First-principles data

| Formula | System | Theory | Remark | Result |
|---|---|---|---|---|
| amorphous oxide with a metal composition of In:Ga:Zn = 3:1:2 | O atom (bonded to 2 In and 1 Ga; 3.67 Å from the defect) at interstitial H (charge +1; as a hydroxyl; nearest metals Zn at 2.3 Å, Zn at 2.3 Å, Zn at 2.5 Å, In at 2.6 Å and In at 2.7 Å) | r2SCAN | such values missed their lab check; a learned potential made the glass | quadrupole coupling C_Q of ¹⁷O -3.38 MHz; field-gradient asymmetry η 0.84 |
| amorphous oxide with a metal composition of In:Ga:Zn = 1:1:2 | O atom (bonded to 2 Ga and 1 Zn; 2.99 Å from the defect) at an O vacancy (charge 0; the missing O was bonded to 1 In and 2 Ga; nearest metals Ga at 1.5 Å, Ga at 1.6 Å, In at 2.3 Å, Zn at 3.1 Å and Ga at 3.4 Å) | r2SCAN | such values missed their lab check; a learned potential made the glass | quadrupole coupling C_Q of ¹⁷O -4.64 MHz; field-gradient asymmetry η 0.81 |
| amorphous In-Ga-Zn oxide (In:Ga:Zn = 3:1:1) | O atom (bonded to 3 In; 3.01 Å from the defect) at an O vacancy holding two H (charge +2; as one H on metal and a hydroxyl; the missing O was bonded to 3 In and 1 Ga; nearest metals Ga at 1.7 Å, In at 2.3 Å, In at 2.6 Å, In at 2.9 Å and In at 3.3 Å) | r2SCAN | such values missed their lab check; a learned potential made the glass | quadrupole coupling C_Q of ¹⁷O 4.50 MHz; field-gradient asymmetry η 0.33 |
| amorphous oxide with a metal composition of In:Ga:Zn = 2:1:3 | O atom (bonded to 2 In and 1 Zn; to 2 In and 2 Zn without the defect; 2.37 Å from the defect) at an O vacancy (charge 0; the missing O was bonded to 1 In, 1 Ga and 2 Zn; nearest metals Zn at 1.7 Å, In at 1.7 Å, Ga at 2.0 Å, Zn at 2.4 Å and Zn at 3.5 Å) | r2SCAN | such values missed their lab check; a learned potential made the glass; it may ionize in a larger cell; includes a lasting rearrangement of the glass | quadrupole coupling C_Q of ¹⁷O 2.34 MHz; field-gradient asymmetry η 0.40 |
| amorphous oxide with a metal composition of In:Ga:Zn = 2:1:1 | O atom (bonded to 2 In and 1 Ga; 2.93 Å from the defect) at an O vacancy holding one H (charge +1; as H on metal; the missing O was bonded to 3 In and 1 Ga; nearest metals In at 2.0 Å, Ga at 2.0 Å, In at 2.7 Å, In at 3.3 Å and Ga at 3.6 Å) | r2SCAN | such values missed their lab check; a learned potential made the glass | quadrupole coupling C_Q of ¹⁷O 4.36 MHz; field-gradient asymmetry η 0.40 |
| a-InGaZnO<sub>4</sub> | O atom (bonded to 3 In and 1 Zn; 2.61 Å from the defect) at an O vacancy (charge 0; the missing O was bonded to 3 In and 1 Ga; nearest metals Ga at 1.4 Å, In at 1.9 Å, In at 2.2 Å, In at 2.6 Å and Ga at 3.4 Å) | r2SCAN | such values missed their lab check; a learned potential made the glass | quadrupole coupling C_Q of ¹⁷O 1.57 MHz; field-gradient asymmetry η 0.60 |
| amorphous oxide with a metal composition of In:Ga:Zn = 5:1:6 | O atom (bonded to 1 Ga and 2 Zn at 1.83 to 1.98 Å), pristine, quenched model 1 | r2SCAN with semicore states | such values missed their lab check; a learned potential made the glass | quadrupole coupling C_Q of ¹⁷O -4.15 MHz |
| amorphous indium-gallium oxide (3:1 In:Ga) | O atom (bonded to 2 In and 2 Ga; 3.33 Å from the defect) at an O vacancy (charge 0; the missing O was bonded to 3 In and 1 Ga; nearest metals Ga at 1.5 Å, In at 1.8 Å, In at 2.4 Å, In at 3.3 Å and Ga at 3.3 Å) | HSE06 on r2SCAN geometries | such values missed their lab check; a learned potential made the glass; the sign means little, as η is near 1 | quadrupole coupling C_Q of ¹⁷O -2.60 MHz |
| amorphous oxide with a metal composition of In:Ga:Zn = 2:1:2 | O atom (bonded to 2 In, 1 Ga and 1 Zn; 3.30 Å from the defect) at interstitial H (charge -1; as a hydroxyl; nearest metals Ga at 2.3 Å, In at 2.4 Å, In at 2.6 Å, Zn at 2.7 Å and In at 2.9 Å) | HSE06 on r2SCAN geometries | such values missed their lab check; a learned potential made the glass; metals trap two of the electrons, and in HSE06 such forms are almost never as stable as charge +1 | quadrupole coupling C_Q of ¹⁷O -2.02 MHz |
| amorphous oxide with a metal composition of In:Ga:Zn = 1:3:2 | O atom (bonded to 2 In and 2 Ga; 3.09 Å from the defect) at an O vacancy holding two H (charge 0; as two H on metals; the missing O was bonded to 1 In, 1 Ga and 2 Zn; nearest metals Zn at 1.7 Å, Ga at 1.9 Å, Zn at 2.3 Å, In at 2.4 Å and Zn at 3.5 Å) | LAK on r2SCAN geometries | such values missed their lab check; a learned potential made the glass | quadrupole coupling C_Q of ¹⁷O 1.49 MHz |
| amorphous indium-zinc oxide (1:1 In:Zn) | O atom (bonded to 2 In and 2 Zn; 3.79 Å from the defect) at interstitial H (charge -1; as H on metal; nearest metals Zn at 1.7 Å, Zn at 1.8 Å, In at 2.8 Å, Zn at 2.9 Å and Zn at 3.1 Å) | HSE06 on r2SCAN geometries | such values missed their lab check; a learned potential made the glass; usually not the lowest form at this charge | quadrupole coupling C_Q of ¹⁷O -3.35 MHz |
| amorphous In-Zn oxide (In:Zn = 1:3) | O atom (bonded to 2 In and 2 Zn; 3.13 Å from the defect) at interstitial H (charge -1; as H on metal; nearest metals Zn at 1.8 Å, Zn at 1.9 Å, In at 2.1 Å, Zn at 2.9 Å and Zn at 3.0 Å) | LAK on r2SCAN geometries | such values missed their lab check; a learned potential made the glass; usually not the lowest form at this charge | quadrupole coupling C_Q of ¹⁷O -1.53 MHz |